Relaxed structures from a DFT study of an adlayer of Cp on Al/Cu-terminated θ-CuAl2(101)

They can include metastable forms and reference structures, such as a clean host or a free molecule. Learned potentials proposed many of the starting structures, and made any amorphous part.

A slab (Al64C30Cu32H30), relaxed in rev-vdW-DF2 with the first 40 atoms held:
156
Lattice="14.366 0 0 -5.9777 13.0633 0 0 0 25" pbc="T T F"
Al 4.841 0.175 6
Al 9.481 1.808 6
Al -0.245 3.441 6
Al 4.395 5.074 6
Al 9.035 6.707 6
Al -0.691 8.339 6
Al 3.949 9.972 6
Al 8.589 11.605 6
Cu 0.677 1.055 6.348
Cu 5.317 2.688 6.348
Cu 9.958 4.321 6.348
Cu 0.232 5.954 6.348
Cu 4.872 7.587 6.348
Cu 9.512 9.22 6.348
Cu -0.214 10.852 6.348
Cu 4.426 12.485 6.348
Al 12.49 0.901 6.696
Al 2.764 2.534 6.696
Al 7.404 4.167 6.696
Al -2.322 5.8 6.696
Al 2.318 7.433 6.696
Al 6.958 9.066 6.696
Al -2.768 10.699 6.696
Al 1.872 12.332 6.696
Al 7.045 1.556 7.896
Al 11.685 3.189 7.896
Al 1.959 4.822 7.896
Al 6.599 6.455 7.896
Al -3.127 8.088 7.896
Al 1.513 9.721 7.896
Al 6.153 11.353 7.896
Al -3.573 12.986 7.896
Cu 4.492 1.402 8.244
Cu 9.132 3.035 8.244
Cu -0.594 4.668 8.244
Cu 4.046 6.301 8.244
Cu 8.686 7.934 8.244
Cu -1.04 9.567 8.244
Cu 3.6 11.2 8.244
Cu 8.24 12.833 8.244
Al 0.297 2.288 8.541
Al 9.545 5.57 8.546
Al 10.068 0.655 8.627
Al 4.919 3.919 8.605
Al -0.13 7.186 8.618
Al 4.456 8.808 8.592
Al 9.151 10.44 8.606
Al -0.557 12.065 8.596
Al 6.921 9.065 9.638
Al 7.393 4.186 9.695
Al -2.378 5.748 9.679
Al 1.875 12.346 9.746
Al 12.526 0.882 9.817
Al 2.739 2.47 9.766
Al 2.325 7.402 9.789
Al -2.758 10.653 9.759
Cu 3.637 0.085 10.116
Cu 7.391 11.563 10.142
Cu 8.27 1.767 10.192
Cu -1.48 3.373 10.177
Cu 3.147 5.005 10.197
Cu 7.786 6.699 10.16
Cu -1.944 8.296 10.179
Cu 2.728 9.914 10.219
Al 5.721 1.515 10.507
Al 10.364 3.142 10.516
Al 0.618 4.724 10.469
Al 5.217 6.524 10.524
Al 9.873 8.123 10.496
Al 0.169 9.669 10.473
Al 4.826 11.31 10.458
Al -4.868 12.886 10.45
Al 0.333 2.171 11.397
Al 10.04 0.576 11.537
Al 4.912 3.878 11.504
Al 9.508 5.474 11.477
Al -0.287 7.064 11.524
Al -0.646 12.009 11.546
Al 4.502 8.816 11.64
Al 9.057 10.387 11.701
Cu -2.82 6.869 11.92
Cu 6.546 10.173 11.899
Cu 6.904 5.361 11.979
Cu 1.845 8.47 12.03
Cu -3.212 11.738 11.988
Cu 7.414 0.378 12.088
Cu 12.075 2.022 12.126
Cu 2.382 3.493 12.09
Al 7.416 2.986 12.215
Al 1.872 11.055 12.235
Al 2.738 1.089 12.316
Al 11.987 4.549 12.298
Al 2.081 6.04 12.26
Al 7.256 7.943 12.322
Al 6.492 12.621 12.34
Al -2.786 9.397 12.489
H -0.669 2.364 13.997
H 9.064 7.465 14.048
H -0.62 9.037 14.003
H 8.456 12.853 14.035
H 7.611 5.234 14.094
C 13.412 0.143 14.222
H 9.027 0.889 14.203
C 8.015 1.288 14.235
C 13.021 1.543 14.227
H 4.061 7.854 14.171
C 3.485 8.776 14.17
C 2.063 8.89 14.205
C 7.739 2.717 14.297
H 3.641 3.819 14.316
C 2.226 5.594 14.325
C 7.992 7.448 14.272
C -1.574 9.438 14.344
C 4.044 10.064 14.286
C 1.758 10.288 14.347
H 5.105 10.288 14.263
C 2.612 4.175 14.351
C 7.218 6.215 14.362
C 3.002 10.998 14.399
H 8.528 3.436 14.535
H 1.37 8.102 14.482
C 6.83 0.609 14.578
H 2.956 6.348 14.633
H -2.79 7.554 14.628
H 3.123 12.059 14.585
C -2.743 8.643 14.665
H 0.789 10.656 14.678
H -1.192 11.627 14.657
H 0.752 12.603 14.714
C 6.371 2.836 14.752
C 1.513 3.445 14.816
C 0.866 5.632 14.83
C -1.839 10.762 14.788
C 5.823 1.57 14.879
H 5.859 3.777 14.932
C 11.822 1.65 14.965
H 1.489 2.364 14.953
H 0.252 6.524 14.955
C 6.45 12.511 14.998
H 4.792 1.34 15.148
H 11.276 2.575 15.146
C 0.444 4.342 15.093
C 7.32 8.399 15.11
C 6.107 6.465 15.18
H 6.484 11.45 15.236
H 7.631 9.432 15.256
C -3.677 9.505 15.291
C 11.457 0.365 15.422
H 5.323 5.754 15.438
C -3.123 10.793 15.361
H -0.544 4.061 15.452
C 6.181 7.8 15.643
H 9.716 9.203 15.667
H -3.619 11.68 15.752
H 10.577 0.127 16.017
H 5.451 8.288 16.287

A slab (Al64C30Cu32H30), relaxed in rev-vdW-DF2 with the first 40 atoms held:
156
Lattice="14.366 0 0 -5.9777 13.0633 0 0 0 25" pbc="T T F"
Al 4.841 0.175 6
Al 9.481 1.808 6
Al -0.245 3.441 6
Al 4.395 5.074 6
Al 9.035 6.707 6
Al -0.691 8.339 6
Al 3.949 9.972 6
Al 8.589 11.605 6
Cu 0.677 1.055 6.348
Cu 5.317 2.688 6.348
Cu 9.958 4.321 6.348
Cu 0.232 5.954 6.348
Cu 4.872 7.587 6.348
Cu 9.512 9.22 6.348
Cu -0.214 10.852 6.348
Cu 4.426 12.485 6.348
Al 12.49 0.901 6.696
Al 2.764 2.534 6.696
Al 7.404 4.167 6.696
Al -2.322 5.8 6.696
Al 2.318 7.433 6.696
Al 6.958 9.066 6.696
Al -2.768 10.699 6.696
Al 1.872 12.332 6.696
Al 7.045 1.556 7.896
Al 11.685 3.189 7.896
Al 1.959 4.822 7.896
Al 6.599 6.455 7.896
Al -3.127 8.088 7.896
Al 1.513 9.721 7.896
Al 6.153 11.353 7.896
Al -3.573 12.986 7.896
Cu 4.492 1.402 8.244
Cu 9.132 3.035 8.244
Cu -0.594 4.668 8.244
Cu 4.046 6.301 8.244
Cu 8.686 7.934 8.244
Cu -1.04 9.567 8.244
Cu 3.6 11.2 8.244
Cu 8.24 12.833 8.244
Al 9.995 0.649 8.592
Al 0.283 2.301 8.556
Al 4.952 3.911 8.619
Al 9.549 5.558 8.567
Al -0.133 7.194 8.581
Al 4.457 8.799 8.622
Al 9.187 10.456 8.647
Al -0.588 12.077 8.558
Al 6.939 9.067 9.643
Al 12.48 0.87 9.66
Al 2.716 2.491 9.713
Al 7.404 4.185 9.715
Al -2.347 5.769 9.665
Al 1.829 12.314 9.728
Al 2.29 7.37 9.791
Al -2.714 10.679 9.832
Cu 3.163 4.988 10.114
Cu 3.646 0.114 10.165
Cu 8.262 1.756 10.178
Cu -1.478 3.404 10.193
Cu 7.783 6.71 10.176
Cu -1.907 8.284 10.154
Cu 2.733 9.872 10.225
Cu 7.403 11.587 10.223
Al 5.716 1.574 10.519
Al 10.357 3.16 10.514
Al 0.628 4.765 10.458
Al 5.213 6.493 10.512
Al 9.889 8.062 10.47
Al 0.202 9.641 10.519
Al 4.884 11.298 10.479
Al -4.862 12.96 10.499
Al -0.482 12.017 11.395
Al 10.048 0.559 11.537
Al 9.561 5.47 11.487
Al 0.237 2.186 11.578
Al 4.84 3.878 11.62
Al -0.27 7.029 11.593
Al 9.12 10.388 11.609
Al 4.482 8.762 11.714
Cu 12.062 1.945 11.911
Cu -2.789 6.854 11.902
Cu 6.57 10.109 11.932
Cu 2.312 3.599 12.015
Cu 6.905 5.327 11.954
Cu 7.452 0.367 12.081
Cu 1.833 8.447 12.091
Cu -3.132 11.832 12.105
Al 7.452 2.973 12.219
Al 2.8 1.284 12.273
Al 2.231 6.017 12.293
Al -2.848 9.344 12.324
Al 2.531 11.207 12.259
Al 7.186 7.85 12.402
Al -2.102 4.616 12.463
Al 6.743 12.774 12.481
H 7.518 5.288 13.928
H -1.104 11.715 13.926
H -5.405 12.188 13.924
H 9.251 7.326 14.007
H -0.41 3.395 14.194
C 7.227 6.321 14.167
C -1.987 11.162 14.24
H 9.051 0.882 14.254
C 8.043 1.294 14.261
C 7.767 2.725 14.308
C 8.209 7.388 14.328
H -1.245 9.034 14.293
C -2.11 9.705 14.289
C 1.52 10.176 14.344
H 6.714 10.765 14.312
C 8.034 12.583 14.335
H 11.28 2.993 14.423
C -1.147 4.163 14.422
C 1.782 8.795 14.379
H 0.532 10.622 14.371
C 2.783 10.877 14.386
C 11.782 3.954 14.538
H 1.03 8.023 14.525
C 3.199 8.621 14.509
C 3.804 9.876 14.525
C 6.792 11.843 14.469
C 6.842 0.619 14.562
H 8.549 3.45 14.557
H 3.709 7.667 14.599
H 4.866 10.068 14.631
C 6.384 2.85 14.72
H 2.893 11.908 14.718
H 0.759 12.614 14.713
C 5.831 1.585 14.831
H 5.862 3.792 14.879
C -0.868 5.446 14.944
C -3.076 11.713 14.926
C 13.853 0.735 15.027
H 0.125 5.891 14.993
C 6.101 6.663 14.968
H 4.793 1.362 15.071
H 0.242 1.516 15.103
C 11.241 5.126 15.128
H 5.195 6.065 15.055
C -3.298 9.446 15.076
H -3.258 12.776 15.076
C 7.651 8.321 15.229
H 10.186 5.302 15.337
H -3.676 8.458 15.327
C 5.913 12.648 15.257
C -2.074 6.027 15.378
C -3.877 10.654 15.431
H 8.122 9.249 15.542
C 12.559 0.768 15.593
C 6.368 7.878 15.61
H 4.906 12.374 15.561
H -2.171 7.013 15.826
H -4.796 10.79 15.997
H 12.144 1.589 16.174
H 5.688 8.41 16.273

A slab (Al64C30Cu32H30), relaxed in rev-vdW-DF2 with the first 40 atoms held:
156
Lattice="14.366 0 0 -5.9777 13.0633 0 0 0 25" pbc="T T F"
Al 4.841 0.175 6
Al 9.481 1.808 6
Al -0.245 3.441 6
Al 4.395 5.074 6
Al 9.035 6.707 6
Al -0.691 8.339 6
Al 3.949 9.972 6
Al 8.589 11.605 6
Cu 0.677 1.055 6.348
Cu 5.317 2.688 6.348
Cu 9.958 4.321 6.348
Cu 0.232 5.954 6.348
Cu 4.872 7.587 6.348
Cu 9.512 9.22 6.348
Cu -0.214 10.852 6.348
Cu 4.426 12.485 6.348
Al 12.49 0.901 6.696
Al 2.764 2.534 6.696
Al 7.404 4.167 6.696
Al -2.322 5.8 6.696
Al 2.318 7.433 6.696
Al 6.958 9.066 6.696
Al -2.768 10.699 6.696
Al 1.872 12.332 6.696
Al 7.045 1.556 7.896
Al 11.685 3.189 7.896
Al 1.959 4.822 7.896
Al 6.599 6.455 7.896
Al -3.127 8.088 7.896
Al 1.513 9.721 7.896
Al 6.153 11.353 7.896
Al -3.573 12.986 7.896
Cu 4.492 1.402 8.244
Cu 9.132 3.035 8.244
Cu -0.594 4.668 8.244
Cu 4.046 6.301 8.244
Cu 8.686 7.934 8.244
Cu -1.04 9.567 8.244
Cu 3.6 11.2 8.244
Cu 8.24 12.833 8.244
Al 10.007 0.656 8.592
Al 0.275 2.299 8.557
Al 4.953 3.908 8.618
Al 9.547 5.558 8.566
Al -0.136 7.191 8.577
Al 4.446 8.802 8.62
Al 9.181 10.457 8.645
Al -0.567 12.079 8.564
Al 6.932 9.066 9.641
Al 12.485 0.872 9.671
Al 2.713 2.489 9.707
Al 7.404 4.183 9.716
Al -2.35 5.771 9.662
Al 1.87 12.325 9.74
Al 2.29 7.362 9.793
Al -2.718 10.678 9.828
Cu 3.164 4.981 10.11
Cu 3.642 0.113 10.163
Cu 8.257 1.761 10.183
Cu -1.479 3.41 10.192
Cu 7.783 6.71 10.173
Cu -1.913 8.284 10.157
Cu 2.724 9.884 10.245
Cu 7.389 11.584 10.215
Al 0.63 4.756 10.448
Al 5.714 1.575 10.511
Al 10.356 3.165 10.508
Al 5.212 6.495 10.502
Al 9.882 8.061 10.471
Al 0.189 9.616 10.504
Al 4.842 11.31 10.511
Al -4.871 12.954 10.499
Al -0.511 12.026 11.392
Al 10.032 0.566 11.534
Al 9.557 5.471 11.488
Al 0.231 2.18 11.575
Al 4.833 3.88 11.618
Al -0.278 7.013 11.587
Al 9.102 10.387 11.605
Al 4.47 8.772 11.685
Cu 12.059 1.96 11.913
Cu 6.902 5.326 11.941
Cu -2.795 6.854 11.903
Cu 6.553 10.112 11.927
Cu 2.31 3.587 12.01
Cu 7.447 0.373 12.09
Cu 1.845 8.406 12.089
Cu -3.143 11.829 12.103
Al 7.422 2.972 12.221
Al 2.788 1.278 12.269
Al 2.214 5.987 12.297
Al -2.87 9.341 12.32
Al 1.967 11.042 12.296
Al 7.124 7.842 12.393
Al -2.11 4.616 12.463
Al 6.628 12.749 12.465
H 7.472 5.327 13.911
H -1.105 11.714 13.908
H -5.438 12.251 13.863
H 9.219 7.352 14.021
C 7.182 6.364 14.136
H -0.359 3.454 14.193
C -1.998 11.171 14.213
H 9.033 0.899 14.255
C 8.029 1.322 14.278
C 7.771 2.758 14.303
C 8.177 7.412 14.345
C 1.715 8.858 14.334
H -1.267 9.04 14.293
C -2.127 9.716 14.282
H 6.719 10.778 14.305
C 8.007 12.619 14.314
H 11.344 2.967 14.428
C -1.121 4.196 14.426
C 3.118 8.651 14.435
C 1.484 10.268 14.388
C 6.773 11.861 14.445
H 8.566 3.479 14.516
C 11.814 3.946 14.534
H 3.61 7.683 14.484
H 0.945 8.103 14.482
C 3.755 9.903 14.522
C 2.767 10.91 14.497
C 6.832 0.67 14.633
H 4.824 10.063 14.593
H 0.515 10.714 14.591
C 6.401 2.908 14.749
H 2.929 11.967 14.684
H 0.734 12.669 14.793
C 5.838 1.651 14.903
H 5.894 3.858 14.904
C -0.882 5.487 14.946
C 6.043 6.71 14.924
C -3.092 11.736 14.881
C 13.823 0.752 15.027
H 0.096 5.962 15
H 5.126 6.123 14.98
H -3.269 12.801 15.02
H 0.203 1.541 15.108
C 11.236 5.104 15.118
C -3.323 9.473 15.061
H 4.804 1.445 15.176
C 7.616 8.335 15.248
H 10.175 5.249 15.322
H -3.707 8.489 15.322
C 5.897 12.642 15.268
C -2.108 6.034 15.371
C -3.903 10.688 15.392
C 12.535 0.759 15.615
C 6.316 7.905 15.595
H 8.094 9.25 15.59
H 4.902 12.346 15.588
H -2.236 7.017 15.817
H -4.828 10.835 15.944
H 12.122 1.564 16.221
H 5.631 8.434 16.255

A slab (Al64C30Cu32H30), relaxed in rev-vdW-DF2 with the first 40 atoms held:
156
Lattice="14.366 0 0 -5.9777 13.0633 0 0 0 25" pbc="T T F"
Al 4.841 0.175 6
Al 9.481 1.808 6
Al -0.245 3.441 6
Al 4.395 5.074 6
Al 9.035 6.707 6
Al -0.691 8.339 6
Al 3.949 9.972 6
Al 8.589 11.605 6
Cu 0.677 1.055 6.348
Cu 5.317 2.688 6.348
Cu 9.958 4.321 6.348
Cu 0.232 5.954 6.348
Cu 4.872 7.587 6.348
Cu 9.512 9.22 6.348
Cu -0.214 10.852 6.348
Cu 4.426 12.485 6.348
Al 12.49 0.901 6.696
Al 2.764 2.534 6.696
Al 7.404 4.167 6.696
Al -2.322 5.8 6.696
Al 2.318 7.433 6.696
Al 6.958 9.066 6.696
Al -2.768 10.699 6.696
Al 1.872 12.332 6.696
Al 7.045 1.556 7.896
Al 11.685 3.189 7.896
Al 1.959 4.822 7.896
Al 6.599 6.455 7.896
Al -3.127 8.088 7.896
Al 1.513 9.721 7.896
Al 6.153 11.353 7.896
Al -3.573 12.986 7.896
Cu 4.492 1.402 8.244
Cu 9.132 3.035 8.244
Cu -0.594 4.668 8.244
Cu 4.046 6.301 8.244
Cu 8.686 7.934 8.244
Cu -1.04 9.567 8.244
Cu 3.6 11.2 8.244
Cu 8.24 12.833 8.244
Al 10.007 0.656 8.592
Al 0.275 2.299 8.557
Al 4.951 3.908 8.617
Al 9.546 5.558 8.567
Al -0.137 7.19 8.578
Al 4.444 8.802 8.621
Al 9.18 10.457 8.645
Al -0.568 12.079 8.564
Al 6.93 9.067 9.641
Al 12.485 0.873 9.672
Al 2.713 2.489 9.708
Al 7.401 4.184 9.712
Al -2.352 5.771 9.662
Al 1.87 12.326 9.741
Al 2.289 7.362 9.792
Al -2.72 10.678 9.828
Cu 3.164 4.981 10.108
Cu 3.64 0.114 10.164
Cu 8.256 1.761 10.183
Cu -1.479 3.41 10.192
Cu 7.781 6.71 10.172
Cu -1.915 8.284 10.158
Cu 2.72 9.884 10.246
Cu 7.385 11.584 10.215
Al 0.631 4.757 10.448
Al 5.713 1.579 10.512
Al 10.357 3.166 10.508
Al 5.21 6.495 10.5
Al 9.88 8.061 10.472
Al 0.186 9.615 10.505
Al 4.837 11.311 10.512
Al -4.874 12.954 10.5
Al -0.515 12.027 11.39
Al 10.028 0.569 11.534
Al 9.553 5.471 11.489
Al 0.229 2.181 11.576
Al 4.835 3.879 11.617
Al -0.281 7.01 11.591
Al 9.096 10.388 11.606
Al 4.465 8.771 11.684
Cu 12.058 1.962 11.914
Cu 6.9 5.325 11.938
Cu -2.798 6.852 11.904
Cu 6.547 10.111 11.926
Cu 2.311 3.588 12.009
Cu 7.441 0.377 12.091
Cu 1.84 8.404 12.09
Cu -3.149 11.829 12.102
Al 7.44 2.978 12.223
Al 2.782 1.276 12.272
Al 2.221 5.989 12.293
Al -2.878 9.342 12.319
Al 1.954 11.041 12.297
Al 7.116 7.841 12.394
Al -2.099 4.618 12.465
Al 6.611 12.747 12.463
H 7.465 5.334 13.912
H -1.139 11.736 13.913
H -5.46 12.232 13.884
H 9.206 7.364 14.031
C 7.172 6.37 14.138
H -0.353 3.422 14.191
C -2.024 11.181 14.22
H 9.033 0.9 14.257
C 8.031 1.329 14.277
C 7.78 2.765 14.31
C 1.684 8.86 14.335
H -1.267 9.059 14.283
C -2.137 9.724 14.28
H 6.679 10.78 14.304
C 7.985 12.607 14.328
C -1.089 4.188 14.427
C 8.163 7.42 14.35
C 3.086 8.653 14.446
C 1.453 10.271 14.385
C 6.741 11.863 14.44
H 11.34 3.018 14.454
H 8.577 3.483 14.528
C 11.84 3.984 14.543
H 3.578 7.686 14.499
H 0.913 8.106 14.477
C 3.723 9.905 14.534
C 2.735 10.912 14.5
C 6.826 0.68 14.612
H 4.792 10.066 14.61
H 0.483 10.719 14.582
C 6.407 2.92 14.742
H 2.896 11.969 14.689
H 0.722 12.679 14.768
C 5.835 1.665 14.881
H 5.903 3.871 14.9
C -0.807 5.476 14.931
C 6.026 6.713 14.918
C -3.119 11.728 14.9
C 13.805 0.741 15.04
H 0.186 5.919 14.976
H 5.111 6.125 14.968
H -3.308 12.791 15.045
H 0.193 1.522 15.132
H 4.797 1.462 15.141
C 11.301 5.166 15.12
C -3.323 9.461 15.066
C 7.594 8.343 15.249
H 10.246 5.344 15.328
H -3.692 8.472 15.325
C 5.863 12.653 15.255
C -2.014 6.065 15.358
C -3.914 10.668 15.41
C 12.509 0.763 15.611
C 6.293 7.91 15.589
H 8.067 9.259 15.592
H 4.861 12.368 15.563
H -2.109 7.057 15.794
H -4.836 10.802 15.971
H 12.098 1.571 16.213
H 5.604 8.438 16.245

A slab (Al64C35Cu32H35), relaxed in rev-vdW-DF2 with the first 40 atoms held:
166
Lattice="14.366 0 0 -5.9777 13.0633 0 0 0 25" pbc="T T F"
Al 4.841 0.175 6
Al 9.481 1.808 6
Al -0.245 3.441 6
Al 4.395 5.074 6
Al 9.035 6.707 6
Al -0.691 8.339 6
Al 3.949 9.972 6
Al 8.589 11.605 6
Cu 0.677 1.055 6.348
Cu 5.317 2.688 6.348
Cu 9.958 4.321 6.348
Cu 0.232 5.954 6.348
Cu 4.872 7.587 6.348
Cu 9.512 9.22 6.348
Cu -0.214 10.852 6.348
Cu 4.426 12.485 6.348
Al 12.49 0.901 6.696
Al 2.764 2.534 6.696
Al 7.404 4.167 6.696
Al -2.322 5.8 6.696
Al 2.318 7.433 6.696
Al 6.958 9.066 6.696
Al -2.768 10.699 6.696
Al 1.872 12.332 6.696
Al 7.045 1.556 7.896
Al 11.685 3.189 7.896
Al 1.959 4.822 7.896
Al 6.599 6.455 7.896
Al -3.127 8.088 7.896
Al 1.513 9.721 7.896
Al 6.153 11.353 7.896
Al -3.573 12.986 7.896
Cu 4.492 1.402 8.244
Cu 9.132 3.035 8.244
Cu -0.594 4.668 8.244
Cu 4.046 6.301 8.244
Cu 8.686 7.934 8.244
Cu -1.04 9.567 8.244
Cu 3.6 11.2 8.244
Cu 8.24 12.833 8.244
Al 10.005 0.66 8.583
Al 0.291 2.296 8.57
Al 4.916 3.923 8.569
Al 9.563 5.558 8.593
Al -0.116 7.182 8.611
Al 4.451 8.807 8.613
Al 9.156 10.452 8.635
Al -0.566 12.069 8.568
Al 6.93 9.068 9.645
Al 12.484 0.876 9.661
Al 2.734 2.486 9.745
Al 7.384 4.19 9.669
Al -2.329 5.775 9.692
Al 1.872 12.336 9.742
Al 2.325 7.392 9.797
Al -2.735 10.649 9.808
Cu 3.632 0.087 10.126
Cu 8.246 1.769 10.178
Cu -1.488 3.412 10.187
Cu 3.146 5.001 10.174
Cu 7.79 6.713 10.173
Cu -1.915 8.288 10.163
Cu 2.734 9.904 10.232
Cu 7.375 11.587 10.2
Al -4.895 12.931 10.44
Al 5.719 1.526 10.511
Al 10.325 3.181 10.496
Al 0.624 4.711 10.502
Al 5.217 6.541 10.514
Al 9.884 8.088 10.462
Al 0.188 9.641 10.486
Al 4.836 11.325 10.502
Al 4.964 3.896 11.388
Al -0.562 12.022 11.43
Al 10.005 0.572 11.518
Al 9.517 5.484 11.543
Al 0.194 2.136 11.56
Al -0.266 7.047 11.569
Al 9.086 10.383 11.626
Al 4.494 8.803 11.688
Cu 12.023 1.959 11.891
Cu 6.915 5.348 11.94
Cu -2.813 6.881 11.908
Cu 6.549 10.145 11.923
Cu -3.176 11.767 12.035
Cu 7.427 0.386 12.09
Cu 2.321 3.512 12.067
Cu 1.856 8.448 12.065
Al 2.659 1.136 12.221
Al 7.455 2.998 12.215
Al 2.198 6.034 12.284
Al 1.912 11.058 12.255
Al 12.019 4.569 12.413
Al 7.244 7.907 12.389
Al -2.871 9.34 12.401
Al 6.567 12.746 12.447
H 4.044 3.434 13.801
H -5.432 12.443 13.863
H 3.957 5.999 13.99
H 9.176 7.324 13.973
H -1.018 11.607 13.974
C 3.139 3.953 14.12
H 7.454 5.285 14.114
H 9.04 0.878 14.207
C 8.037 1.302 14.247
H -0.784 3.554 14.231
C 3.044 5.419 14.182
C 7.792 2.738 14.295
C 8.13 7.433 14.281
C 1.844 8.905 14.264
C 1.568 10.312 14.332
H 6.795 10.874 14.33
C -1.919 11.107 14.321
C 8 12.768 14.322
H 10.973 2.865 14.441
C -1.606 4.253 14.387
C 7.225 6.303 14.436
H 1.086 8.144 14.431
C 3.253 8.749 14.399
H -1.326 8.935 14.432
C -2.136 9.669 14.385
C 6.797 11.96 14.444
H 8.599 3.449 14.485
H 3.799 7.817 14.485
C 3.841 10.021 14.514
C 2.823 10.989 14.491
C 6.846 0.656 14.636
C 11.371 3.864 14.61
H 4.904 10.207 14.609
H 0.583 10.709 14.564
H 2.949 12.05 14.673
C 6.443 2.896 14.788
H 0.741 12.656 14.795
C 5.872 1.643 14.949
C -1.464 5.573 14.92
H -0.539 6.143 14.922
C -3.014 11.744 14.912
C 13.757 0.896 15.024
H 5.956 3.849 14.978
H -3.137 12.82 15.02
H 0.09 1.725 15.095
C 2.266 3.433 15.089
C -3.391 9.502 15.094
C 10.725 4.943 15.231
C 7.635 8.459 15.151
H 4.85 1.44 15.265
H 2.125 2.373 15.299
C 2.131 5.703 15.261
C 6.206 6.683 15.32
H -3.85 8.55 15.34
H 8.096 9.433 15.287
C 5.885 12.706 15.268
C -2.698 5.979 15.43
C -3.913 10.752 15.387
H 9.678 4.986 15.528
C 12.468 0.849 15.611
H 1.853 6.691 15.616
H 4.906 12.366 15.594
H 5.38 6.057 15.654
C 1.64 4.502 15.765
C 6.462 8.006 15.756
H -2.895 6.929 15.916
H -4.855 10.958 15.891
H 12.021 1.637 16.214
H 5.84 8.575 16.444
H 0.884 4.406 16.544

A slab (Al64C35Cu32H35), relaxed in rev-vdW-DF2 with the first 40 atoms held:
166
Lattice="14.366 0 0 -5.9777 13.0633 0 0 0 25" pbc="T T F"
Al 4.841 0.175 6
Al 9.481 1.808 6
Al -0.245 3.441 6
Al 4.395 5.074 6
Al 9.035 6.707 6
Al -0.691 8.339 6
Al 3.949 9.972 6
Al 8.589 11.605 6
Cu 0.677 1.055 6.348
Cu 5.317 2.688 6.348
Cu 9.958 4.321 6.348
Cu 0.232 5.954 6.348
Cu 4.872 7.587 6.348
Cu 9.512 9.22 6.348
Cu -0.214 10.852 6.348
Cu 4.426 12.485 6.348
Al 12.49 0.901 6.696
Al 2.764 2.534 6.696
Al 7.404 4.167 6.696
Al -2.322 5.8 6.696
Al 2.318 7.433 6.696
Al 6.958 9.066 6.696
Al -2.768 10.699 6.696
Al 1.872 12.332 6.696
Al 7.045 1.556 7.896
Al 11.685 3.189 7.896
Al 1.959 4.822 7.896
Al 6.599 6.455 7.896
Al -3.127 8.088 7.896
Al 1.513 9.721 7.896
Al 6.153 11.353 7.896
Al -3.573 12.986 7.896
Cu 4.492 1.402 8.244
Cu 9.132 3.035 8.244
Cu -0.594 4.668 8.244
Cu 4.046 6.301 8.244
Cu 8.686 7.934 8.244
Cu -1.04 9.567 8.244
Cu 3.6 11.2 8.244
Cu 8.24 12.833 8.244
Al 10.005 0.661 8.585
Al 0.29 2.297 8.569
Al 4.912 3.923 8.568
Al 9.559 5.556 8.592
Al -0.117 7.183 8.61
Al 4.452 8.806 8.615
Al 9.163 10.454 8.637
Al -0.572 12.069 8.565
Al 6.932 9.069 9.646
Al 12.486 0.878 9.661
Al 2.732 2.488 9.742
Al 7.38 4.188 9.662
Al -2.331 5.774 9.688
Al 1.866 12.338 9.733
Al 2.323 7.393 9.797
Al -2.731 10.653 9.818
Cu 3.631 0.087 10.132
Cu 8.245 1.772 10.178
Cu -1.488 3.414 10.188
Cu 3.144 5.003 10.175
Cu 7.786 6.713 10.172
Cu -1.917 8.287 10.162
Cu 2.732 9.905 10.232
Cu 7.375 11.589 10.199
Al -4.892 12.93 10.443
Al 5.718 1.531 10.51
Al 10.325 3.187 10.494
Al 0.624 4.715 10.502
Al 5.214 6.54 10.514
Al 9.879 8.08 10.458
Al 0.187 9.642 10.487
Al 4.834 11.327 10.499
Al 4.963 3.896 11.388
Al -0.546 12.026 11.416
Al 9.999 0.576 11.519
Al 9.508 5.481 11.548
Al 0.191 2.136 11.56
Al -0.27 7.046 11.571
Al 9.083 10.385 11.618
Al 4.489 8.804 11.688
Cu 12.019 1.966 11.89
Cu 6.911 5.345 11.934
Cu -2.817 6.872 11.903
Cu 6.545 10.146 11.918
Cu 7.426 0.393 12.089
Cu 2.314 3.519 12.069
Cu 1.848 8.454 12.065
Cu -3.167 11.769 12.059
Al 2.66 1.145 12.215
Al 7.464 3.005 12.219
Al 2.201 6.04 12.287
Al 1.946 11.072 12.257
Al 12.019 4.567 12.426
Al 7.22 7.902 12.391
Al -2.889 9.328 12.38
Al 6.547 12.747 12.437
H 4.036 3.443 13.79
H -1.052 11.619 13.937
H -5.458 12.437 13.851
H 3.968 6.008 13.988
H 9.16 7.332 13.971
C 3.136 3.966 14.118
H 7.428 5.3 14.134
H 9.019 0.873 14.217
H -0.731 3.576 14.234
C 3.053 5.432 14.186
C 8.018 1.301 14.251
C 7.78 2.738 14.305
C 8.115 7.446 14.281
C 1.829 8.898 14.269
C 1.533 10.299 14.333
H 6.759 10.883 14.323
C -1.96 11.126 14.275
C 7.979 12.767 14.315
H 11.024 2.874 14.436
C -1.558 4.267 14.403
H 1.081 8.126 14.43
C 3.241 8.76 14.404
H -1.356 8.959 14.418
C -2.173 9.685 14.364
C 6.769 11.97 14.435
H 8.589 3.444 14.507
C 7.21 6.319 14.457
H 3.799 7.835 14.49
C 3.812 10.038 14.513
H 0.541 10.689 14.542
C 2.78 10.995 14.483
C 6.817 0.66 14.62
C 11.415 3.879 14.588
H 4.872 10.239 14.608
H 2.89 12.055 14.683
C 6.427 2.901 14.784
H 0.704 12.659 14.77
C 5.846 1.65 14.928
C -1.43 5.589 14.924
H -0.506 6.162 14.939
C -3.046 11.768 14.88
C 13.746 0.894 15.02
H 5.942 3.856 14.975
H -3.166 12.845 14.984
H 0.087 1.718 15.092
C 2.27 3.448 15.094
C 7.625 8.486 15.139
C -3.413 9.528 15.098
H 4.819 1.451 15.231
C 10.753 4.965 15.19
H 2.122 2.388 15.299
C 2.156 5.718 15.277
C 6.195 6.713 15.339
H 8.088 9.46 15.258
C 5.863 12.721 15.262
C -2.677 6 15.402
H -3.871 8.579 15.361
C -3.934 10.78 15.384
H 9.7 5.009 15.462
C 12.457 0.857 15.608
H 1.89 6.706 15.642
H 4.88 12.389 15.586
H 5.369 6.093 15.684
C 1.661 4.519 15.783
C 6.456 8.042 15.756
H -2.885 6.956 15.874
H -4.867 10.989 15.902
H 12.018 1.646 16.215
H 5.837 8.622 16.44
H 0.915 4.425 16.57
